Calculations on [TiOF<sub>2</sub>(OH)<sub>2</sub>]²⁻ in aqueous solution (spin singlet, distorted square-pyramidal coordination) with ωB97M-V/SMD//B3LYP-D4 with no outer waters yield a smallest WBI between Ti and a bonded F atom of 0.52, a maximum Ti–F Wiberg bond index of 0.54, a Wiberg bond index (WBI) of the Ti–oxo bond of 1.65, a lowest Ti–OH WBI of 0.60 and a largest Wiberg index between titanium and any coordinated OH⁻ of 0.62.
With LAK ΔSCF on r²SCAN geometries, we obtain for an O atom (of a hydroxyl; neighbours Ga at 1.99 Å (which has 4 O), Zn at 2.03 Å (4 O), Zn at 2.15 Å (4 O); H at 0.969 Å; 0.97 Å from the defect) at interstitial H (charge +1; as a hydroxyl; nearest metals Ga at 2.4 Å, Zn at 2.4 Å, Zn at 2.6 Å, Ga at 3.2 Å and Zn at 3.4 Å) in amorphous In-Ga-Zn oxide (In:Ga:Zn = 1:3:6) (remark: a learned potential made the glass; without the cell's charged background, about 0.2 eV higher per unit of positive charge) a ΔBE(O 1s) relative to the O mean in the defect-free film of 2.14 eV.
Calculations on the reaction Mo(C6H6)2 → Mo(C6H6)* + C6H6 on AlN(0001) with 75% of the surface Al atoms bearing NH<sub>2</sub> and 25% bearing NH<sub>3</sub> (1.00 nm² supercell) with r²SCAN+rVV10 (remark: this method missed its lab check on barriers; a lower path may exist; from a constrained structure, not a true saddle; the polar slab has an unscreened field) yield an activation barrier from the adsorbed state of 2.27 eV.
With r²SCAN+rVV10, we obtain for the reaction C4H10O3P* + H2O → BuPO3H2 + OH* at a full inhibitor layer of butylphosphonic acid (bound by BuPO3H2 + OH* → PC4H10O3* + H2O; 0.7 per nm²) on amorphous SiO<sub>2</sub> with a methylated surface, used as a model of SiOCH, having 2.8 Si-CH<sub>3</sub> and 1.4 OH per square nanometer (1.45 nm² supercell) (remark: this method missed its lab check on layers' densities and losses; one patch of a glass that a learned potential made; the slab may have a lower form) a reaction energy between isolated reactants and isolated products of 0.58 eV.
With DD-r²SCAN, we obtain for strontium incorporated on the hafnium sublattice in monoclinic hafnia (N↑ − N↓ equivalent to 1 μB at q = +1 and 0 μB at q = 0, higher-lying local minimum at q = 0) (remark: such values missed their lab check) an effective phonon frequency ħΩ for charge state +1 in the +1/0 configuration coordinate diagram of 31 meV, a structural relaxation energy of the q = 0 state from the atomic positions of the q = +1 state of 1.50 eV, a Huang–Rhys factor in charge state 0, starting from the geometry of charge state +1 of 40, an effective phonon frequency ħΩ for charge state 0 in the +1/0 configuration coordinate diagram of 33 meV and an emission FWHM at 0 K for electron capture in charge state +1 of 0.60 eV.
With r²SCAN, we obtain for an O atom (bonded to 3 Ga; 3.63 Å from the defect) at an O vacancy holding two H (charge +2; as one H on metal and a hydroxyl; the missing O was bonded to 3 Ga; nearest metals Ga at 1.8 Å, Ga at 1.9 Å, Ga at 2.4 Å, Ga at 3.1 Å and Ga at 3.5 Å) in am-Ga<sub>2</sub>O<sub>3</sub> (remark: such values missed their lab check; a learned potential made the glass) a ¹⁷O C_Q of 4.55 MHz and a quadrupolar asymmetry of 0.68.
With r²SCAN, we obtain for Ru self-diffusion along the Σ7 (21-30)[0001] symmetric tilt grain boundary in hcp Ru (remark: this method missed its lab check) a diffusion activation energy along [0001], including any defect formation of 2.10 eV and a diffusion activation energy along [4-510], including any defect formation of 3.19 eV.
Calculations on the manganese interstitial in hexagonal WC (tungsten carbide) [P-6m2] with r²SCAN (remark: not checked against measurements) yield a heat of solution of Mn from bulk manganese of 6.88 eV.
Calculations on a free-standing (-111) slab of monoclinic (P21/c) HfO<sub>2</sub> with 6 cation layers (bare slab, 2 Nd_Hf + 1 V_O per 44 Å² cell, Nd in the topmost cation layer) with LDA on r²SCAN+rVV10 geometries (remark: not checked against measurements) yield a solution energy (taking up hexagonal Nd2O3 and giving off monoclinic HfO2) of -0.565 eV per Nd and a change in vacuum-level discontinuity on dopant incorporation (surface near the dopants minus remote surface) of -1.38 eV.
With PBE0-D3(BJ)//ωB97X-D3(BJ), we obtain for the SnBr<sub>3</sub> + Br⁻ channel of DEA to gaseous SnBr<sub>4</sub> (remark: not checked against measurements) a thermochemical onset at 0 K of -0.36 eV.
Calculations on the aqueous cleavage of the Si-O bond of Si(OSi(OH)3)F2-OSi(OH)3 (a cluster model of SiO2) by H3PO4 (with 3 extra explicit water molecules and 1 M etchant, via an associative route) with ωB97M-V/C-PCM//B3LYP-D4 (remark: this method missed its lab check) yield a free energy of the pre-reaction complex with respect to the isolated reactants at 25 °C of 23.8 kJ mol⁻¹, a ΔG<sub>IM</sub> relative to the sum of the isolated reactants (adduct intermediate, T = 25 °C) of 27.0 kJ mol⁻¹, a Gibbs free energy of TS2 (Si–O bond cleavage with 2 H transfers) relative to the separated reactants at 25 °C of 49.7 kJ mol⁻¹ and a ΔG of the product complex vs. separated reactants (25 °C) of 37.2 kJ mol⁻¹.
Calculations on substitutional Mg on the Ga site at the 180° domain wall lying in the (10-10) plane of wurtzite GaN (inversion boundary IDB* with zigzag structure, defect with q = -1, periodic wall area 99 Å² per defect) with PBEsol on r²SCAN+rVV10 geometries (remark: not checked against measurements; uncorrected for its images' field, which can attract the wall) yield a defect-to-DW binding energy (positive means attraction) of 0.091 eV and a defect energy offset between the two domains, magnitude of 0.000 eV.
Calculations on ion-pair production in the gas phase (e + Zn(GeH<sub>3</sub>)Cl → GeH<sub>3</sub>⁺ + ZnCl⁻ + e) with ωB97M-V//ωB97X-D3(BJ) (remark: not checked against measurements) yield a thermochemical onset at 0 K of 8.71 eV.
Calculations on the appearance of H⁺ from gaseous Ti(O)H under electron impact (co-products: TiO + 2 e⁻) with CCSD(T)//ωB97X-D3(BJ) (remark: not checked against measurements; some of this molecule's thresholds have a large triples correction) yield a thermochemical onset at 0 K of 16.14 eV.
Calculations on an O atom (bonded to 3 In; 3.33 Å from the defect) at an O vacancy holding two H (charge 0; as two H on metals; the missing O was bonded to 2 In, 1 Ga and 1 Zn; nearest metals In at 1.8 Å, Ga at 2.1 Å, Zn at 2.4 Å, In at 2.4 Å and In at 3.4 Å) in amorphous In-Ga-Zn oxide (In:Ga:Zn = 2:3:1) with r²SCAN (remark: such values missed their lab check; a learned potential made the glass) yield a ¹⁷O C_Q of 4.18 MHz and a quadrupolar asymmetry of 0.82.
With ωB97M-V//ωB97X-D3(BJ), we obtain for the gas-phase dissociation IrCp(PH3)⁺ → IrCp + PH3⁺ (remark: not checked against measurements) a ΔE of dissociation at 0 K of 5.98 eV.
Calculations on a full inhibitor layer of butanethiol (bound by BuSH → C4H9S* + ½ H2) on bare Cu(111) (1.48 nm² cell, 6.1 molecules per nm²) with r²SCAN+rVV10 yield a ⟨d(S–Cu)⟩ for bonds to the surface of 2.31 Å, a mean fragment charge (Bader) for the largest adsorbed piece of a molecule of -0.42 e and a supercell dipole moment change from the uninhibited surface, positive when the positive end points to the vacuum of 1.61 e Å.
Calculations on an O atom (bonded to 1 In and 3 Zn; 2.77 Å from the defect) at an O vacancy (charge +2; the missing O was bonded to 4 In; nearest metals In at 2.1 Å, In at 2.3 Å, In at 2.6 Å, In at 2.7 Å and Zn at 3.0 Å) in amorphous indium zinc oxide with an atomic In:Zn ratio of 1:1 with r²SCAN (remark: such values missed their lab check; a learned potential made the glass; includes a lasting rearrangement of the glass) yield a ¹⁷O C_Q of -4.18 MHz and a quadrupolar asymmetry of 0.89.
With transition-state theory on r²SCAN+rVV10, we obtain for the reaction [C6H5S]* + MoCl5 → Cl* + [C6H5S]MoCl4 at a full inhibitor layer of benzenethiol (bound by PhSH + OH* → C6H5S* + H2O; 2.7 per nm²) on amorphous Al<sub>2</sub>O<sub>3</sub> surface bearing 7.2 OH groups per nm² (1.11 nm² periodic slab, gas held at 10 Pa) (remark: not checked against measurements; a higher saddle may lie on the way; a lower path may exist; from a constrained structure, not a true saddle; in the adsorbed product the ligand only bridges to the surface; one patch of a glass that a learned potential made; the slab has a lower form; the top may be a constrained point on the way into the layer; with estimated vibrations) a log10 k<sub>r</sub> (reverse reaction, k<sub>r</sub> in s⁻¹) at 400 °C of 7.0.
With r²SCAN with a full core hole, we obtain for an O atom (neighbours Ga at 1.85 Å (which has 4 O), Zn at 1.95 Å (4 O), In at 2.09 Å (4 O); 3.35 Å from the defect) at an O vacancy (charge 0; the missing O was bonded to 1 In, 2 Ga and 1 Zn; nearest metals Ga at 1.6 Å, In at 1.6 Å, Zn at 1.9 Å, Ga at 3.2 Å and Ga at 3.2 Å) in amorphous mixed oxide of indium, gallium and zinc in the atomic proportions 1:2:1 (1 eV smearing, energy calibration from the experimental ZnO peak position) (remark: not checked against measurements; a learned potential made the glass; includes a lasting rearrangement of the glass) a σ<sub>abs</sub> at the only O K-edge peak of 1.18 Mb.
Calculations on the gas-phase reaction Mo(NEt2)5 → MoH(NEt2)4 + EtN=CHMe with transition-state theory on ωB97M-V//PBE0-D3(BJ) (remark: not checked against measurements) yield a log10 k<sub>uni</sub> (s⁻¹) in the high-pressure limit at 200 °C of -4.1, a log10 k<sub>uni</sub> (s⁻¹) in the high-pressure limit at 300 °C of -1.1 and a log10 k<sub>uni</sub> (s⁻¹) in the high-pressure limit at 400 °C of 1.1.
With r²SCAN+rVV10, we obtain for a Cl atom (in C2H6ClSi; bonded to Si, and to Rh of the surface) of reacted SiMe2Cl2 (split into C2H6ClSi (on Rh) and Cl (on Rh)) on Rh(111) (clean surface) (adsorbed at an areal density of 1.01/nm²) (remark: other products may be lower) a r(Cl-Si) of 2.22 Å, a chlorine–rhodium bond distance to the surface of 2.43 Å and a vertical position with respect to the top non-H surface atom prior to adsorption of 2.5 Å.
Calculations on the gas-phase silylation Rh(EtCp)(chd) + SiH4 → Rh(SiH3)(chd) + EtCpH (EtCpH: 1-ethylcyclopentadiene, chd: 1,3-cyclohexadiene) with PBE0-D3(BJ)//ωB97X-D3(BJ) (remark: not checked against measurements; part of the path wasn't followed, so the barrier may be higher) yield a ΔH<sub>TS</sub> (298 K, singlet, step 2 of 2, vs. separated reactants) of 61.7 kJ mol⁻¹.
Calculations on Sr/Ti co-substituted wurtzite GaN with cation-site fractions of 8.33% Sr and 8.33% Ti (cell and ions relaxed to zero stress, one Ga<sub>40</sub>Sr<sub>4</sub>Ti<sub>4</sub>N<sub>48</sub> SQS cell, single ferroelectric domain) with GGA-PBEsol (remark: not checked against measurements) yield an elastic constant C<sub>11</sub> of 276 GPa, an elastic constant C<sub>12</sub> of 124 GPa, an elastic constant C<sub>13</sub> of 100 GPa, an elastic constant C<sub>33</sub> of 291 GPa and an elastic constant C<sub>44</sub> of 73 GPa.
With PBE0-D3(BJ), we obtain for the gas-phase reaction SnF4(NHMe2) → SnF4 + HNMe2 a reactant Sn-N distance to the leaving group of 2.250 Å, a total Wiberg-Mayer bond order to the leaving ligand of 0.41, a compliance-based force constant of the bond that breaks of 119 N/m, a Bader charge of the leaving ligand in the reactant of 0.21 e and an electronic bond dissociation energy without fragment relaxation of 196 kJ mol⁻¹.
Calculations on the gas-phase reaction CH2CHCHCHCCH → CH2CHCCCCH + H2 with RPBE//PBE0-D3(BJ) (remark: not checked against measurements) yield a ΔH<sub>rxn</sub> at 298 K of 145.3 kJ mol⁻¹.
With transition-state theory on optB88-vdW//r²SCAN+rVV10, we obtain for GeCl4 adsorbed on bare Ge(100) in the p(2×2) buckled-dimer reconstruction (1.28 nm² periodic slab, gas held at 10 Pa) (remark: not checked against measurements) a log10 of the equilibrium fractional coverage by the intact molecule at 250 °C, ignoring reactions of -7.2.
With HSE06 on r²SCAN geometries, we obtain for an O atom (bonded to 2 In and 1 Ga at 1.81 to 2.14 Å) in amorphous In-Ga-Zn oxide (In:Ga:Zn = 3:1:2) (defect-free, quenched sample 6) (remark: such values missed their lab check; a learned potential made the glass) a ¹⁷O C_Q of 5.45 MHz.
Calculations on the transition state of the gas-phase ligand exchange WH2Cp2 + AlH3 → WH3Cp + AlH2Cp (triplet pathway, step 1 of 2) with ωB97X-D3(BJ) yield a tungsten–carbon distance for the bond that the reaction cleaves of 2.22 Å, a tungsten-carbon bond order from Mayer analysis for the bond that the reaction breaks of 1.48, an aluminum–hydrogen distance for the bond that the reaction cleaves of 1.76 Å, an aluminum-hydrogen bond order from Mayer analysis for the bond that the reaction breaks of 0.45, a W–H separation for the bond created by the reaction of 1.80 Å and a bond order (Mayer) of the W–H bond formed on going from reactants to products of 0.52.
Calculations on PBr<sub>2</sub>⁻ formation by electron attachment to gas-phase PHBr<sub>2</sub> with loss of a neutral hydrogen atom with CCSD(T)//ωB97X-D3(BJ) (remark: not checked against measurements) yield a thermochemical onset at 0 K of 1.19 eV.
Calculations on the TiN/o-Hf<sub>0.5</sub>Zr<sub>0.5</sub>O<sub>2</sub>/TiN stack in short circuit ((001)-oriented Pca2_1 film, Ti-terminated (111) electrodes) (8 cation planes thick, ordered alloy, rock-salt TiN strained to fit the film, abrupt single-domain model, polarization counted from cubic fluorite, with 1 O removed for each outermost cation at its top interface, at the top electrode) with TASK on r²SCAN+rVV10 geometries (remark: the same calculation in r2SCAN+rVV10 missed its lab check; a band edge is near the Fermi level in r2SCAN+rVV10, so carriers may spill into the film; includes any change in the interface's bonding) yield a Δφ<sub>Bn</sub> on switching P from pointing toward the electrode to pointing away from it of 1.35 eV.
With HSE, we obtain for a-In-Ga-O (In:Ga = 1:1) containing an O_i defect (site forming a peroxide in charge state 0, one O bonded to Ga (1.90 Å) and two In (2.18 and 2.53 Å), the other to two In (2.13 and 2.43 Å)) (remark: a learned potential made the glass; not checked against measurements, and a related check on crystals missed; a single hole may be bound too weakly; one site in one model) a (0/−) level's depth below the conduction band minimum of 0.73 eV, a (−/2−) level's depth below the conduction band minimum of 1.16 eV, a (0/−) level relative to the valence band maximum of 1.83 eV and a (−/2−) level relative to the valence band maximum of 1.39 eV.